Simulation summary

[DFT (PBE)] Mo4ZrN5 (space group Immm): mean density of states in a window of roughly ±0.2 eV centred on EF = 0.536 states/eV per atom
[revTPSS] Cd5S4Se (space group I4/mmm) (remark: doubtful): mean density of states in a window of roughly ±0.2 eV centred on EF = 0.028 states/eV per atom
[DFT-LDA] rhombohedral Co3 Fe1 Si4 (space group R3, rhombohedral): mean density of states in a window of roughly ±0.2 eV centred on EF = 0.759 states/eV per atom, maximum atom-resolved spin moment = 0.000 Bohr magnetons
[r²SCAN+rVV10] NbWS2Se2, sheet, +1.5% biaxial strain in its plane: mean density of states in a window of roughly ±0.2 eV centred on EF = 0.436 states/eV per atom
[AM05] rock-salt TiN (space group Fm-3m): mean density of states in a window of roughly ±0.2 eV centred on EF = 0.404 states/eV per atom, average electron speed at the Fermi level = 7.308 10⁵ m/s, VRH shear modulus G = 198.7 GPa, isotropic Young's modulus in the Voigt–Reuss–Hill (VRH) scheme = 489.3 GPa, elastic stiffness constant C11 = 644.5 GPa, elastic stiffness constant C12 = 132.6 GPa; vs experiment: shear modulus = 210 GPa (polycrystal, 298 K), Young's modulus = 440 GPa, C11 = 625 GPa (cubic), C12 = 165 GPa (cubic)
[DFT (PBEsol)] orthorhombic Ag1 Co1 Si2 (space group Pmn21, orthorhombic), under 1.5 GPa pressure: mean density of states in a window of roughly ±0.2 eV centred on EF = 0.395 states/eV per atom
[optB86b-vdW] tetragonal Au1 Mg2 Ni1 (space group P4/mmm, tetragonal), biaxially strained by -1% in the (110) plane: mean density of states in a window of roughly ±0.2 eV centred on EF = 0.445 states/eV per atom, average electron speed at the Fermi level = 6.824 10⁵ m/s
[PW91] tetragonal Ba2 O6 Ta1 Ti1 (space group P4/mmm, tetragonal), [100]–[001] shear strain: +3.38%: mean density of states in a window of roughly ±0.2 eV centred on EF = 0.230 states/eV per atom, energy relative to the unstrained structure = 4.900 meV atom⁻¹, shear stress σs = 3.432 GPa
[r2SCAN meta-GGA] trigonal Mo1 N2 W1 (space group P-3m1, trigonal), biaxially strained by -1.5% in the (0001) plane: mean density of states in a window of roughly ±0.2 eV centred on EF = 0.432 states/eV per atom, average electron speed at the Fermi level = 7.548 10⁵ m/s
[DFT (PBE)] tetragonal Co1 Ru2 Ta1 (space group P4/mmm, tetragonal): mean density of states in a window of roughly ±0.2 eV centred on EF = 1.161 states/eV per atom, average electron speed at the Fermi level = 3.620 10⁵ m/s, VRH shear modulus G = 124.1 GPa, isotropic Young's modulus in the Voigt–Reuss–Hill (VRH) scheme = 322.2 GPa, elastic stiffness constant C11 = 367.7 GPa, elastic stiffness constant C12 = 205.4 GPa
[vdW-DF-cx] tetragonal Al4 As1 N2 P1 (space group P-42m, tetragonal): mean density of states in a window of roughly ±0.2 eV centred on EF = 0.146 states/eV per atom
[r2SCAN meta-GGA] trigonal C2 Hf1 Si1 Ta2 (space group P-3m1, trigonal), under 10 GPa pressure: mean density of states in a window of roughly ±0.2 eV centred on EF = 0.526 states/eV per atom